formula	space group	case	method	remark	result
B2 RhGa(110) surface	-	8.5 Å film	r2SCAN meta-GGA	-	density of states within about 0.2 eV of the Fermi level 0.411 states/eV per atom
SrCaMgPAs	Cmc2_1	neutral V_Sr, 60-atom cell, from the pure elements	PBEsol+D3(BJ)	doubtful: it includes the strain energy of another functional's geometry	formation energy 5.33 eV
ordered AlAs0.2Sb0.8	Imm2	neutral V_Sb (site 1 of 2), 50-atom cell	DFT (PBEsol)	doubtful: the moment doesn't fit the electron count, so bands are partly filled on this k-mesh	net spin moment of the cell 0.576 μB; largest spin moment on one atom 0.069 μB
Ag-In compound Ag8In	I4/mmm	(001) surface, 4.1 Å film	HSE06 hybrid DFT	doubtful	density of states within about 0.2 eV of the Fermi level 0.287 states/eV per atom
Fr2PoCl4Br2	I4/mmm	-	DFT (PBEsol)	-	mean electron effective mass 0.55 m_e
Ta-Ru-Pt compound Ta2RuPt	C2/m	(001) surface, 4.8 Å film	r2SCAN meta-GGA	doubtful	density of states within about 0.2 eV of the Fermi level 0.995 states/eV per atom
ordered In0.25Ga0.25Al0.5P0.5Sb0.5(010) surface	Cm	8.3 Å film	DFT (PBEsol)	-	calculated smallest direct gap 1.009 eV
Au-Al compound Au2Al	Cmc2_1	-	GAM	-	density of states within about 0.4 eV of the Fermi level 0.185 states/eV per atom
SrMoNiP2	I-4m2	neutral C interstitial, 25-atom cell	r2SCAN meta-GGA	-	density of states within about 0.4 eV of the Fermi level 0.433 states/eV per atom
Zn4S3Se	R3m	Cu substituting for Zn (site 3 of 4), 1 in 16	r2SCAN+rVV10	doubtful: the moment doesn't fit the electron count, so bands are partly filled on this k-mesh	net spin moment of the cell 0.592 μB; largest spin moment on one atom 0.297 μB
ordered Sn0.2Ge0.8Se0.6Te0.4	P1	neutral Se_Ge (site 1 of 4), 30-atom cell, from the pure elements	HSE06 hybrid DFT	doubtful: it includes the strain energy of another functional's geometry	formation energy 1.50 eV
Ag2AlTe3 (silver aluminum telluride)	Cc	(010) surface, 6.6 Å film	DFT (PBEsol)	-	density of states within about 0.2 eV of the Fermi level 0.776 states/eV per atom